At the LAK level, Ba2 Hf1 O6 Zr1 in P4/mmm (remark: doubtful: it includes the strain energy of another functional's geometry) shows an enthalpy of formation of -3.7 eV atom⁻¹.